Measurements on Cs4CuSb2Cl12 (C2/m) find a band gap of 1.0 eV (2D triple-layered perovskite, direct). HSE predicts that layered double perovskite Cs4CuSb2Cl12 has a calculated band gap with spin-orbit coupling of 1.45 eV. HSE predicts that SrInP [Pnma] has a calculated band gap with spin-orbit coupling of 0.00 eV. HSE predicts that La4SnAs2Te [P2/m] has a calculated band gap with spin-orbit coupling of 0.00 eV. r²SCAN predicts that Rh2InSn2 [Pmmn] has a calculated band gap with spin-orbit coupling of 0.00 eV. r²SCAN gives BiTeO4 [C2/c] a calculated band gap with spin-orbit coupling of 0.00 eV. r²SCAN gives Am3TaO6Cl3 [P6_3/m] a calculated band gap with spin-orbit coupling of 0.00 eV. r²SCAN predicts that La3IrIn5 [P-62m] has a calculated band gap with spin-orbit coupling of 0.00 eV. r²SCAN predicts that ErPt2Si [Pnma] (remark: 4f levels left out) has a calculated band gap with spin-orbit coupling of 0.00 eV.